## Ga3NAsSb in Cm
HISS results
electronic density of states near the Fermi level (within about 0.4 eV): 0.044 states/eV per atom

## InCu4Ca in F-43m, Zr replacing Ca, substituted fraction x = 1/4
r2SCAN results
electronic density of states near the Fermi level (within about 0.4 eV): 0.339 states/eV per atom

## Ga2NiSc6 in P-62m, neutral interstitial Sc, supercell size: 27 atoms
HSE06 results
remark: doubtful: a missing or small moment may come from starting with too little spin, or none
electronic density of states near the Fermi level (within about 0.4 eV): 0.646 states/eV per atom
spin polarisation in the vicinity of the Fermi level: -1.20 %
net magnetic moment of the simulation cell (spin only): 1.199 μB
largest local magnetic moment (spin contribution): 0.109 μB

## AuNb2C in Cmcm
r2SCAN results
electronic density of states near the Fermi level (within about 0.4 eV): 0.515 states/eV per atom

## SnTi2 in P63/mmc, Si replacing Sn, substituted fraction x = 1/12
r2SCAN+D3(BJ)+SOC results
electronic density of states near the Fermi level (within about 0.4 eV): 0.748 states/eV per atom

## W
r2SCAN+SOC results
electronic density of states near the Fermi level (within about 0.4 eV): 0.395 states/eV per atom

## AlGa4Cu in I4/mcm
r2SCAN results
electronic density of states near the Fermi level (within about 0.4 eV): 0.289 states/eV per atom

## Y4SbP2Bi in P4/mmm
PBEsol results
electronic density of states near the Fermi level (within about 0.4 eV): 0.138 states/eV per atom
mixing enthalpy with respect to Pm-3m Y4Sb3Bi and Pm-3m Y4P3Bi: 48.77 meV per atom

## tau-AlMn, vanadium replacing Al, substituted fraction x = 1/16
r2SCAN+rVV10 results
remark: doubtful
electronic density of states near the Fermi level (within about 0.4 eV): 0.522 states/eV per atom
spin polarisation in the vicinity of the Fermi level: -38.64 %
net magnetic moment of the simulation cell (spin only): 40.63 μB
largest local magnetic moment (spin contribution): 2.859 μB

## beta-Ti3Au in Pm-3n, Zr substituting for Au, 25% Zr
rSCAN results
electronic density of states near the Fermi level (within about 0.4 eV): 1.223 states/eV per atom

## Sn3Si5C6Ge2 in P1, Al replacing Si (site 5 of 5), substituted fraction x = 1/10
SOGGA results
electronic density of states near the Fermi level (within about 0.4 eV): 0.056 states/eV per atom

## Pd3Ta in P21/m
r2SCAN results
electronic density of states near the Fermi level (within about 0.4 eV): 0.413 states/eV per atom

## GeSi13C2 in Cm
PBEsol results
electronic density of states near the Fermi level (within about 0.4 eV): 0.135 states/eV per atom

## B11 AuTi
SOGGA results
electronic density of states near the Fermi level (within about 0.4 eV): 0.573 states/eV per atom

## AlZr3C2 MAX phase
HSE12 results
electronic density of states near the Fermi level (within about 0.4 eV): 0.203 states/eV per atom

## YCu11Zn in P-1, neutral Cu vacancy (next to 8 Cu and 2 Zn), 26-atom cell
r2SCAN results
electronic density of states near the Fermi level (within about 0.4 eV): 0.364 states/eV per atom

## Sc2Pd8Te in P4/mmm
HSE06 results
electronic density of states near the Fermi level (within about 0.4 eV): 0.210 states/eV per atom

## Al7AgCa2 in P4mm
r2SCAN results
electronic density of states near the Fermi level (within about 0.4 eV): 0.232 states/eV per atom

## Ca2Sr5 in C2/m, Hf replacing Ca, substituted fraction x = 1/8
r2SCAN+D3(BJ)-ATM results
electronic density of states near the Fermi level (within about 0.4 eV): 1.300 states/eV per atom

## Ga4Au3La2Mg in P-4m2, neutral Ga monovacancy (site 3 of 3), supercell size: 30 atoms
AM05 results
electronic density of states near the Fermi level (within about 0.4 eV): 0.532 states/eV per atom

## SnZnMnSe4 in Imma, neutral Zn monovacancy, supercell size: 28 atoms
r2SCAN results
electronic density of states near the Fermi level (within about 0.4 eV): 0.254 states/eV per atom
spin polarisation in the vicinity of the Fermi level: 74.59 %
net magnetic moment of the simulation cell (spin only): 17.73 μB
largest local magnetic moment (spin contribution): 4.336 μB

## Co3Ir3WTa in Amm2, Pd replacing Ir (site 1 of 2), substituted fraction x = 1/12
r2SCAN results
remark: doubtful: the cells may be in different spin or electronic states, so their differences needn't come from the stated change
electronic density of states near the Fermi level (within about 0.4 eV): 0.504 states/eV per atom
net magnetic moment of the simulation cell (spin only): 11.27 μB

## WAs2 in C2/m, neutral interstitial K, supercell size: 36 atoms
PBEsol results
electronic density of states near the Fermi level (within about 0.4 eV): 0.417 states/eV per atom

## GaFe5 in C2/m, Zn replacing Ga, substituted fraction x = 1/4
r2SCAN+rVV10 results
electronic density of states near the Fermi level (within about 0.4 eV): 0.538 states/eV per atom
spin polarisation in the vicinity of the Fermi level: -38.14 %
net magnetic moment of the simulation cell (spin only): 52.34 μB
largest local magnetic moment (spin contribution): 2.832 μB

## NiCrBaAs2 in I-4m2, neutral Ba monovacancy, supercell size: 25 atoms
r2SCAN results
remark: doubtful
electronic density of states near the Fermi level (within about 0.4 eV): 0.350 states/eV per atom
spin polarisation in the vicinity of the Fermi level: 72.61 %
net magnetic moment of the simulation cell (spin only): 8 μB
largest local magnetic moment (spin contribution): 2.736 μB

## TaVCSi in P-3m1, neutral interstitial Ta, supercell size: 32 atoms
HSE06 results
electronic density of states near the Fermi level (within about 0.4 eV): 0.342 states/eV per atom

## CuNi7Co6 in P3m1, Zn replacing Co (site 1 of 6), x_Zn = 16.7%
HSE06 results
remark: doubtful: the cell isn't fully relaxed
electronic density of states near the Fermi level (within about 0.4 eV): 0.378 states/eV per atom
spin polarisation in the vicinity of the Fermi level: -40.27 %
net magnetic moment of the simulation cell (spin only): 15.7 μB
largest local magnetic moment (spin contribution): 2.148 μB

## Zn9Cu2Ca in P6/mmm, In replacing Zn (8-fold site), substituted fraction x = 1/27
WC results
electronic density of states near the Fermi level (within about 0.4 eV): 0.250 states/eV per atom

## In3AuPd4 in P4/mmm, neutral In-on-Pd antisite (site 2 of 2), supercell size: 32 atoms
HSE12 results
electronic density of states near the Fermi level (within about 0.4 eV): 0.258 states/eV per atom

## Al2Ru3Ir5Ta6 in I4mm
r2SCAN results
electronic density of states near the Fermi level (within about 0.4 eV): 0.647 states/eV per atom

## PtIr3Y2Si4 in P-4m2
PBEsol results
electronic density of states near the Fermi level (within about 0.4 eV): 0.460 states/eV per atom

## Al in P31m, neutral Al vacancy (site 1 of 4), 54-atom cell
PBEsol results
electronic density of states near the Fermi level (within about 0.4 eV): 0.445 states/eV per atom